Simulation summary

When CuBiSe₂ [Pmmn, no. 59] (+1.6% biaxial strain in the (010) plane) is calculated with PBE+D3(BJ), the lattice parameter along the a axis is 4.008 Å, the unit-cell parameter b is 4.069 Å, the c-axis lattice parameter is 11.43 Å, the crystallographic density D_x is 7.667 g/cc, the average nearest-neighbor distance is 2.691 Å and the shortest Bi nearest-neighbour distance is 2.973 Å.
We ran DFT (PBEsol) on scandium tantalate [Pnc2, no. 30] (+0.8% uniaxial strain along [001]) and found that its lattice parameter along the a axis is 5.122 Å, its unit-cell parameter b is 4.751 Å, its c-axis lattice parameter is 5.710 Å, its crystallographic density D_x is 6.928 g/cc, its average nearest-neighbor distance is 1.949 Å and its shortest O nearest-neighbour distance is 1.914 Å.
We ran DFT (PBEsol) on Sn₂NbTiO₆ [I4mm, no. 107] (+3% biaxial strain in the (001) plane) and found that its lattice parameter along the a axis is 5.759 Å, its c-axis lattice parameter is 7.860 Å, its crystallographic density D_x is 6.042 g/cc, its average nearest-neighbor distance is 2.056 Å, its shortest O nearest-neighbour distance is 1.863 Å and its maximum distance from O to its first-shell neighbors is 2.049 Å.
When CoAg₂Al [P3m1, no. 156] (at 10 GPa) is calculated with DFT (PBEsol), the lattice parameter along the a axis is 2.742 Å, the c-axis lattice parameter is 8.403 Å, the crystallographic density D_x is 9.157 g/cc and the average nearest-neighbor distance is 2.514 Å.
When Nb₂Mo₃Co₃ [Amm2, no. 38] is calculated with DFT (PBE), the lattice parameter along the a axis is 4.383 Å, the unit-cell parameter b is 5.200 Å, the c-axis lattice parameter is 10.16 Å, the crystallographic density D_x is 9.331 g/cc and the average nearest-neighbor distance is 2.579 Å.
We ran DFT (PBEsol) on Pb₄SnSe₅ [I4/mmm, no. 139] and found that its lattice parameter along the a axis is 4.294 Å, its c-axis lattice parameter is 30.37 Å, its crystallographic density D_x is 7.962 g/cc and its average nearest-neighbor distance is 3.015 Å.
We ran PBE+U on AgNiRhF₆ [P4₂nm, no. 102] and found that its lattice parameter along the a axis is 5.001 Å and its c-axis lattice parameter is 9.810 Å.
When MoMn5Ir2 [Amm2] (+0.8% biaxial strain in the (010) plane) is calculated with DFT (PBEsol), the lattice parameter along the a axis is 4.125 Å, the unit-cell parameter b is 5.189 Å, the c-axis lattice parameter is 9.068 Å, the crystallographic density D_x is 12.92 g/cc, the average nearest-neighbor distance is 2.474 Å and the shortest Mn nearest-neighbour distance is 2.435 Å.
We ran r2SCAN meta-GGA on Ge2Si [I-4m2] (+2% biaxial strain in the (001) plane) and found that its lattice parameter along the a axis is 4.030 Å, its c-axis lattice parameter is 16.51 Å, its crystallographic density D_x is 4.294 g/cc, its average nearest-neighbor distance is 2.433 Å, its shortest Ge nearest-neighbour distance is 2.426 Å and its maximum distance from Ge to its first-shell neighbors is 2.463 Å.
When Pb4MnS2Te3 [C2/m] (+2% biaxial strain in the (001) plane) is calculated with DFT (PBEsol), the lattice parameter along the a axis is 13.75 Å, the unit-cell parameter b is 6.264 Å, the c-axis lattice parameter is 9.547 Å, the crystallographic density D_x is 7.589 g/cc, the average nearest-neighbor distance is 2.796 Å and the shortest Mn nearest-neighbour distance is 2.558 Å.
When magnesium sulphide [P6₃mc, no. 186] (-1.5% uniaxial strain along [1-100]) is calculated with DFT (PBE), the lattice parameter along the a axis is 3.995 Å, the c-axis lattice parameter is 19.71 Å, the crystallographic density D_x is 2.039 g/cc, the average nearest-neighbor distance is 2.456 Å, the shortest S nearest-neighbour distance is 2.454 Å and the maximum distance from S to its first-shell neighbors is 2.468 Å. In experiments on unstrained MgS (cubic, Fm-3m), the density is 2.68 g/cm³ (theoretical density).
When RuPdNi2Ge4 [Pm] (+1.5% biaxial strain in the (001) plane) is calculated with r2SCAN meta-GGA, the lattice parameter along the a axis is 5.736 Å, the unit-cell parameter b is 3.312 Å, the c-axis lattice parameter is 6.163 Å, the crystallographic density D_x is 8.730 g/cc, the average nearest-neighbor distance is 2.411 Å and the shortest Ge nearest-neighbour distance is 2.373 Å.